DFT results

When the reaction [C4H7O2]* + MoCl5 → Cl* + [C4H7O2]MoCl4* at a full inhibitor layer of butanoic acid (bound by nPrCOOH → C4H7O2* + ½ H2; 5.6 per nm²) on bare TiN(100) (1.78 nm² cell) is calculated with optB88-vdW//r2SCAN+rVV10 (remark: not checked against measurements; from a constrained structure, not a true saddle), the transition-state energy relative to the separated reactants is 2.05 eV.

We ran r2SCAN+rVV10 on the reaction C2F3O2* + H2O → CF3COOH + OH* at a full inhibitor layer of CF3COOH (bound by CF3COOH + OH* → C2O2F3* + H2O; 3.4 per nm²) on amorphous SiO2 surface bearing 4.1 OH groups per nm² (slab cell with a surface area of 1.45 nm²) (remark: this method missed its lab check on layers' densities and losses; an unconfirmed saddle; one patch of a glass that a learned potential made; the slab has a lower form) and found that its ETS − EIS, with the adsorbed state as initial state (IS) is 0.76 eV and its transition-state energy relative to the separated reactants is 0.14 eV.